Simulation summary

## InGaSnO5 in P2/m
GW (G0W0@r²SCAN) results
calculated least direct gap: 3.82 eV
quasiparticle weight at valence top: 0.77
quasiparticle weight at conduction bottom: 0.84
calculated band gap with spin-orbit coupling: 3.81 eV
calculated least direct gap with spin-orbit coupling: 3.82 eV

## Bi₂GaAu₇ in P-4m2
r2SCAN results
width of hyperbolic range: 0.00 eV
mean interband ε2 from 800 to 2500 nm: 67

## SnCdYb in P-62m
r2SCAN results
interband ε2 (0.5 eV): 31
interband ε2 (0.75 eV): 37
interband ε2 (1 eV): 19
interband ε2 (1.25 eV): 17
interband ε2 (1.5 eV): 18
interband ε2 (2 eV): 33

## SrNiP in P213
r2SCAN results
interband ε2 (3 eV): 6.8
interband ε2 (5 eV): 8.4

## Pb2MnAlO2(BO3)2 in P21/c
r²SCAN+U results
electron density of states mass: 1.5 m_e
effective density of conduction states at 300 K: 4.4e+19 per cm³
distance to the next conduction band of its spin: 0.50 eV
distance to the conduction bottom of the other spin: 0.91 eV
hole mass: 1.9 m_e
hole density of states mass: 1.9 m_e

## SrMgAu in P4/nmm
r2SCAN results
plasma frequency: 4.80 eV
rms Fermi velocity: 6.05 ×10⁵ m/s
resistivity times mean free path: 14.5 ×10⁻¹⁶ Ω m²
lowest plasma frequency: 3.47 eV
highest plasma frequency: 5.35 eV
resistivity times mean free path along best axis: 11.9 ×10⁻¹⁶ Ω m²

## Tl2PrPmSe4 in P2/m
r²SCAN+rVV10 results
energy of formation: -1.58 eV per atom

## Al₂Cu₁₅Ca₂ in R-3m
r2SCAN results
width of hyperbolic range: 0.00 eV
mean interband ε2 from 800 to 2500 nm: 47

## Y6Zn5Sn in Immm
r2SCAN results
elastic constant (C11): 127 GPa
elastic constant (C12): 50.6 GPa
elastic constant (C13): 23.8 GPa
elastic constant (C22): 102 GPa
elastic constant (C23): 46.4 GPa
elastic constant (C33): 121 GPa

## ZrCaO₃ in R-3c
HSE06 results
calculated band gap: 5.51 eV

## C₁₁H₁₇N₅O₅ in C2
r²SCAN+rVV10 results
electrons per atom (filled shells, N 2p): 3.6
band centre from the valence band top (filled shells, N 2p): -4.55 eV

## MoBa₃N₄ in Pbca
r2SCAN results
mean Bader charge (Ba): 1.42 e
mean Bader charge (Mo): 2.06 e
mean Bader charge (N): -1.58 e

## C18H24CdN10O6 in P-1
r²SCAN+rVV10 results
calculated band gap: 3.70 eV

## HfP₂ in P4/nmm
r2SCAN results
field gradient Vzz (Hf): 2.69 ×10²¹ V/m²
field gradient's asymmetry (Hf): 0.00
quadrupole coupling size (Hf): 219 MHz
highest NQR line (Hf): 46.9 MHz

## AuIrCa₂C in P4/mmm
r2SCAN results
states at Fermi level with spin-orbit coupling: 0.33 per eV per atom

## RbK2Mg2Cl7 in I4/mmm
r²SCAN+rVV10 results
electron mass (in the ab plane): 0.40 m_e
electron mass (along c): 0.60 m_e

## YbPbBr₄ in P2/m
r²SCAN+rVV10 results
effective density of valence states at 300 K: 6.6e+21 per cm³
distance to the next valence band: 0.00 eV

## Cs2UI4Cl2 in C2/m
r²SCAN+U results
hole mass (along b): 1.3 m_e
hole mass (at 3° from [101]): 2.1 m_e
hole mass (at 23° from c): 3.9 m_e

## Sr3Pd3Zn in Cmcm
r2SCAN results
plasma frequency: 3.19 eV
rms Fermi velocity: 4.95 ×10⁵ m/s
resistivity times mean free path: 25.2 ×10⁻¹⁶ Ω m²
lowest plasma frequency: 3.01 eV
highest plasma frequency: 3.45 eV
resistivity times mean free path along best axis: 23.0 ×10⁻¹⁶ Ω m²

## Ag4AuTe5 in I4/m
r²SCAN+rVV10 results
volume: 24.3 Å³ per atom

## Zn₆Au₅Sc in Immm
r2SCAN results
interband ε2 (3 eV): 11
interband ε2 (5 eV): 4.8

## MnKCl₂F in P4/mmm
r²SCAN+U shifted to the HSE06 gap results
onset of direct absorption at 1 per μm: 5.94 eV
calculated onset above band gap: 0.46 eV
onset of direct absorption at 10 per μm: 6.20 eV
direct absorption at 589 nm: 0.00 per μm
efficiency of an ideal solar cell 0.5 μm thick by direct absorption: 0.0 %

## Cu₅La₅O₁₃ in P4/m
r2SCAN results
elastic constant (C11): 231 GPa
elastic constant (C12): 124 GPa
elastic constant (C13): 107 GPa
elastic constant (C33): 318 GPa
elastic constant (C44): 70.9 GPa
elastic constant (C66): 69.4 GPa

## cubic K2SnCl6 in Fm-3m
HSE06 results
calculated band gap: 3.72 eV

## C₁₅H₁₄InNOS in P-1
r²SCAN+rVV10 results
mean Bader basin volume (N): 13.5 Å³
mean Bader basin volume (H): 6.8 Å³
mean Bader basin volume (In): 16.4 Å³
mean Bader basin volume (C): 11.0 Å³
mean Bader basin volume (O): 15.2 Å³
mean Bader basin volume (S): 25.1 Å³

## In₂Au₄CaBa in R-3m
r2SCAN results
mean Bader basin volume (Ba): 27.8 Å³
mean Bader basin volume (Ca): 13.5 Å³
mean Bader basin volume (Au): 28.8 Å³
mean Bader basin volume (In): 21.9 Å³

## Na2LiGaP2 in Ibam
r2SCAN results
calculated least direct gap: 1.48 eV

## CeBaTl₂F₈ in Pmmm
r²SCAN shifted to the HSE06 gap results
calculated onset above band gap: 0.18 eV
onset of direct absorption at 10 per μm: 2.44 eV
direct absorption at 589 nm: 0.00 per μm
efficiency of an ideal solar cell 0.5 μm thick by direct absorption: 14.4 %

## NiFeNb₆ in Pm-3
r2SCAN results
net moment: 0.00 μB per atom

## PI₃ in P-31m
r²SCAN+rVV10 results
volume: 35.3 Å³ per atom

## C16H20MnN8O6 in P-1
r²SCAN+rVV10 results
net moment: 0.10 μB per atom

## FeB-type HfSi
r2SCAN results
states at the Fermi level: 0.19 per eV per atom